DFT results

- orthorhombic CdHg₄S₂Se₃ in No. 44: DFT (PBEsol) formation energy -0.28 eV per atom